DFT results

Sn3PdRh2Mg3 in No. 189 by r2SCAN => electric field gradient Vzz at Pd 9.57 ×10²¹ V/m², asymmetry parameter of the electric field gradient at Pd 0.00, absolute value of eQV_zz/h at the palladium nucleus 153 MHz, highest Pd NQR frequency 45.8 MHz, electric field gradient Vzz at Sn 9.92 ×10²¹ V/m², asymmetry parameter of the electric field gradient at Sn 0.41
La4Sn5Ge2 in P2/m by r2SCAN => bulk modulus 61 GPa
NaNi2(SeO4)2(OH)·H2O in No. 8 by r2SCAN+U => theoretical E_gap 3.48 eV
Nd2LiFrO4 in No. 63 by r2SCAN => hole effective mass along [001] 2.6 m0, mh* (∥ a) 6.4 m0, hole mass along the b-axis 19 m0